{"formula": "amorphous InGaZnO4 (cooled at 3 K/ps)", "case": "O atom (of a hydroxyl; neighbours Zn at 2.13 Å (which has 4 O), In at 2.20 Å (6 O), In at 2.20 Å (5 O); H at 0.980 Å; 0.98 Å from the defect) at an O vacancy holding two H (charge +2; as one H on metal and a hydroxyl; the missing O was bonded to 2 In and 1 Ga; nearest metals Ga at 1.9 Å, In at 2.0 Å, In at 2.3 Å, Ga at 3.3 Å and Zn at 3.6 Å)", "xc": "r²SCAN ΔSCF", "remark": "a learned potential made the glass; without the cell's charged background, about 0.2 eV higher per unit of positive charge", "core-level O 1s binding-energy shift (relative to its element's mean in the defect-free film) [eV]": 1.94}